First-principles data

r2SCAN+U run on Bi3Mn2O7 [P21] finished: elastic stiffness constant C44 = 39.0 GPa, elastic stiffness constant C55 = 34.8 GPa, elastic stiffness constant C66 = 20.9 GPa, elastic stiffness constant C15 = 1.6 GPa, elastic stiffness constant C25 = 1.9 GPa, elastic stiffness constant C35 = 5.3 GPa
r2SCAN meta-GGA run on Pa2NHSe2 [Ibam, No. 72] finished: spin polarization of the current = 50 %
r2SCAN+rVV10 run on BiAu2Ca2 [P4/mbm, No. 127] finished: DOS(EF) (with SOC) = 0.36 per eV per atom
r2SCAN meta-GGA run on In2PtPd3 [Cmmm, No. 65] finished: elastic stiffness constant C11 = 206 GPa, elastic stiffness constant C12 = 146 GPa, elastic stiffness constant C13 = 132 GPa, elastic stiffness constant C22 = 195 GPa, elastic stiffness constant C23 = 125 GPa, elastic stiffness constant C33 = 200 GPa
r2SCAN meta-GGA run on Ni15Mn4Zr [P4/mmm, No. 123] finished: μ0M = 1.12 T, spin polarization P at the Fermi energy = -38 %
r2SCAN meta-GGA run on Ni9VTi2 [P4/mmm, No. 123] finished: nearest-neighbour Ni–Ni distance = 2.51 Å, minimum titanium–nickel bond distance d_min = 2.51 Å, minimum vanadium–nickel bond distance d_min = 2.51 Å
r2SCAN meta-GGA run on Ba3Ca12Mg [P4/mmm] finished: average Bader charge of Ba = 0.62 e, average Bader charge of Ca = 0.10 e, average Bader charge of Mg = -3.10 e
r2SCAN meta-GGA run on HfY2As3 [P-3m1, No. 164] finished: interband part of Im ε(ω) at a photon energy of 0.5 eV = 5.8, interband part of Im ε(ω) at a photon energy of 0.75 eV = 24, interband part of Im ε(ω) at a photon energy of 1 eV = 10, interband part of Im ε(ω) at a photon energy of 1.25 eV = 7.6, interband part of Im ε(ω) at a photon energy of 1.5 eV = 6.5, interband part of Im ε(ω) at a photon energy of 2 eV = 6.4
r2SCAN meta-GGA run on LaRhIn3 [Pnma] finished: ħω_p = 3.11 eV, Fermi-surface rms average of vF = 4.02 ×10⁵ m/s, bulk resistivity × electron mean free path = 23.6 ×10⁻¹⁶ Ω m², smallest intraband plasma frequency = 2.21 eV, maximum plasma frequency = 4.28 eV, resistivity–mean free path product along the best axis = 13.0 ×10⁻¹⁶ Ω m²
r2SCAN meta-GGA run on Nb2MoRh [P4/mmm] finished: number of electrons in occupied 4d states per Nb atom = 4.1, Nb 4d-band center vs. EF (occupied states) = -2.85 eV, number of electrons in occupied 4d states per Mo atom = 5.3, Mo 4d-band center vs. EF (occupied states) = -2.50 eV, number of electrons in occupied 4d states per Rh atom = 8.2, Rh 4d-band center vs. EF (occupied states) = -3.37 eV
r2SCAN meta-GGA run on SnRhV6 [Pm-3, No. 200] finished: highest spin moment in any atom-centred sphere = 0.49 Bohr magnetons
r2SCAN+U run on AlFeCuO4 [P4_122, No. 91] finished: μ0M = 0.67 T
r2SCAN meta-GGA run on SnAl5CaBa4 [P-6m2, No. 187] finished: number of electrons in occupied 5p states per Sn atom = 4.3, Sn 5p-band center vs. EF (occupied states) = -1.09 eV
r2SCAN meta-GGA run on AlGa4Mg [C2/m, No. 12] finished: density of states at the Fermi level = 0.34 per eV per atom
r2SCAN meta-GGA run on Ag4SrP2 [R-3m, No. 166] finished: strontium 4d density of states at the Fermi energy per eV per strontium atom = 0.11, silver 4d density of states at the Fermi energy per eV per silver atom = 0.014, phosphorus 3p density of states at the Fermi energy per eV per phosphorus atom = 0.099
r2SCAN+U+rVV10 shifted to the HSE06 gap run on RbMnAuCl6 [C2] finished: static index of refraction (electronic only) = 1.88, electronic contribution to the dielectric constant = 3.53, refractive index at a wavelength of 589 nm = 2.11, birefringence Δn at long wavelengths = 0.389, optical anisotropy Δn (589 nm) = 0.752, direct absorption onset at α = 1 μm⁻¹ = 2.07 eV